triclinic HgCd5Te6 [P1], Bi_Cd defect (site 4 of 5), 1 of 10 replaced
functional: HSE06 hybrid DFT
computed occupied-unoccupied gap: 0.000 eV

orthorhombic V2CaO5 [Pmmn]
functional: HSE03
remark: not the ground state
computed occupied-unoccupied gap: 2.783 eV
largest atomic spin magnetic moment: 1.008 Bohr magnetons

LaGaOS2 [Pbcm], As substituting for O, 1 in 8
functional: r2SCAN0
computed occupied-unoccupied gap: 2.105 eV
M_tot per cell: 1 Bohr magnetons
largest atomic spin magnetic moment: 0.340 Bohr magnetons

scheelite-type VLuO4, Ca_Lu defect, 1 of 4 replaced
functional: DD-r2SCANH
computed occupied-unoccupied gap: 0.000 eV
M_tot per cell: 1 Bohr magnetons
largest atomic spin magnetic moment: 0.160 Bohr magnetons